DFT results

When MnIr3Al2 (P-3m1) (++−− spin pattern) is calculated with GGA-PBEsol, the total magnetic moment per atom is 0.00 Bohr magnetons per atom.
We ran r2SCAN+rVV10 on α-NiMoO4 (+2.4% (100) biaxial strain) and found that its total magnetic moment per atom is 0.33 Bohr magnetons per atom.
We ran GGA-PBEsol on La2Fe17 (R-3m) and found that its total magnetic moment per atom is 1.61 Bohr magnetons per atom.
We ran SCAN+rVV10 on SmB5C (P4mm) (+0.5% (001) biaxial strain) and found that its total magnetic moment per atom is 0.85 Bohr magnetons per atom.
We ran GGA-PBEsol on Fe7Pt9 (I4/mmm) (remark: not the ground state) and found that its total magnetic moment per atom is 0.23 Bohr magnetons per atom.
When Cs2CaMn2Te4 (C2/m) is calculated with vdW-DF-cx, the total magnetic moment per atom is 0.00 Bohr magnetons per atom.
We ran GGA-PBEsol on Fe3B (Pnma) (uniaxial [001] strain of +0.5%) and found that its total magnetic moment per atom is 1.24 Bohr magnetons per atom.
We ran r2SCAN meta-GGA on Re3Pt12Ni (P4/mmm) and found that its total magnetic moment per atom is 0.43 Bohr magnetons per atom.